Crystal, Space group, Functional, Result
ilmenite-type magnesium metastannate, -, HSE06+BSE, RI at 589 nm (incl. excitons) 2.027
PbZn4S4Te, R3m, B1WC, calculated band-gap energy 0.81 eV